Task: estimate the r²SCAN result for ordered Ta₀.₅Nb₁.₅Mn [No. 42].
Answer: density of states within about 0.4 eV of the Fermi energy 1.012 states/eV per atom, spin polarization around the Fermi energy -7.02 %, highest phonon frequency at q = 0 for the cell used in the calculation 289.5 1/cm, maximum local spin moment 2.187 μB and alloy formation enthalpy from the I4/mcm parent compounds Nb₂Mn and Ta₂Mn 0.810 meV atom⁻¹

Task: estimate the PBEsol result for PtPdCo₂ [No. 123].
Answer: density of states within about 0.4 eV of the Fermi energy 1.183 states/eV per atom, spin polarization around the Fermi energy -63.29 %, highest phonon frequency at q = 0 for the cell used in the calculation 263.9 1/cm and maximum local spin moment 1.885 μB

Q: What does HISS give for Y2Ag2Sn [P2/m]?
A: The density of states within about 0.4 eV of the Fermi energy is 0.521 states/eV per atom.

Q: What does LDA give for Ti₆Zr₃C₂N [No. 12]?
A: The density of states within about 0.4 eV of the Fermi energy is 0.864 states/eV per atom.

Task: estimate the LDA result for Sc2Ag2AlGa [Amm2].
Answer: density of states within about 0.4 eV of the Fermi energy 0.676 states/eV per atom

Q: What does HSE06 give for Y3AgAuIn [I4/mmm]?
A: The density of states within about 0.4 eV of the Fermi energy is 0.509 states/eV per atom, the highest phonon frequency at q = 0 for the cell used in the calculation is 174.1 1/cm and the alloy formation enthalpy from the P4/mmm parent compounds Y₃Ag₂In and Y₃Au₂In is -3.700 meV atom⁻¹.

Task: estimate the PBEsol result for MgP [P-62m].
Answer: density of states within about 0.4 eV of the Fermi energy 0.204 states/eV per atom

Q: What does TM give for In₃SbS₂ [No. 69]?
A: The density of states within about 0.4 eV of the Fermi energy is 0.315 states/eV per atom.

Q: What does r2SCAN+D3(BJ) give for MgCdSc8Zr2 [I4/mmm] (+0.8% biaxial strain in the (110) plane)?
A: The density of states within about 0.4 eV of the Fermi energy is 1.313 states/eV per atom, the energy relative to the unstrained structure is 1.325 meV atom⁻¹ and the average in-plane stress (tensile positive) is 1.052 GPa.

Q: What does LDA give for TaSrO₃ [No. 74]?
A: The density of states within about 0.4 eV of the Fermi energy is 0.219 states/eV per atom.

Q: What does TM give for Pb₃La₆O₂ [No. 139]?
A: The density of states within about 0.4 eV of the Fermi energy is 0.569 states/eV per atom.

Task: estimate the optB88-vdW result for ordered PtS₀.₅Se₁.₂₅Te₀.₂₅ [No. 156] (biaxially strained by +0.5% in the (0001) plane).
Answer: density of states within about 0.4 eV of the Fermi energy 0.275 states/eV per atom

Q: What does AM05 give for Zr2Al [Amm2]?
A: The density of states within about 0.4 eV of the Fermi energy is 0.834 states/eV per atom.

Q: What does LDA give for ordered W₀.₅Mo₀.₅ [No. 11]?
A: The density of states within about 0.4 eV of the Fermi energy is 0.591 states/eV per atom.

Task: estimate the r2SCAN+D3(BJ) result for RuSn2 [I4/mcm].
Answer: density of states within about 0.4 eV of the Fermi energy 0.608 states/eV per atom

Task: estimate the LDA result for Ir₆MoV [No. 225].
Answer: density of states within about 0.4 eV of the Fermi energy 0.737 states/eV per atom, G_VRH 244.9 GPa, isotropic Young's modulus in the Voigt–Reuss–Hill (VRH) scheme 604.0 GPa, highest phonon frequency at q = 0 for the cell used in the calculation 221.3 1/cm, alloy formation enthalpy from the Pm3̄m parent compounds VIr₃ and MoIr₃ -1.773 meV atom⁻¹ and Voigt-Reuss-Hill Poisson ratio ν_VRH 0.233

Q: What does LDA give for InRh₂Nb₂ [No. 139]?
A: The density of states within about 0.4 eV of the Fermi energy is 0.841 states/eV per atom.

Task: estimate the LDA result for ordered LaIn₁.₅Ga₀.₅Al₂ [No. 38].
Answer: density of states within about 0.4 eV of the Fermi energy 0.451 states/eV per atom and alloy formation enthalpy from the I4/mmm parent compounds LaGa₂Al₂ and LaIn₂Al₂ 1.863 meV atom⁻¹

Task: estimate the HSE12s result for Ni₆TaSi₄ [No. 187].
Answer: density of states within about 0.4 eV of the Fermi energy 0.301 states/eV per atom

Q: What does BEEF-vdW give for Cu₈NiCo₃ [No. 164]?
A: The density of states within about 0.4 eV of the Fermi energy is 0.789 states/eV per atom, the spin polarization around the Fermi energy is -54.35 % and the maximum local spin moment is 1.641 μB.

Task: estimate the rVV10 result for Al₃Cu₂CoCa₃Sr₃ [No. 8].
Answer: density of states within about 0.4 eV of the Fermi energy 0.911 states/eV per atom

Q: What does r²SCAN give for Y2ZrTaAs2 [Immm]?
A: The density of states within about 0.4 eV of the Fermi energy is 0.728 states/eV per atom, the highest phonon frequency at q = 0 for the cell used in the calculation is 238.6 1/cm and the alloy formation enthalpy from the I4/mmm parent compounds YZrAs and YTaAs is 18.19 meV atom⁻¹.

Task: estimate the LDA result for Zr₃SnSTe₇ [No. 156].
Answer: density of states within about 0.4 eV of the Fermi energy 0.365 states/eV per atom

Q: What does LDA give for rock-salt HfN [Fm-3m]?
A: The density of states within about 0.4 eV of the Fermi energy is 0.284 states/eV per atom.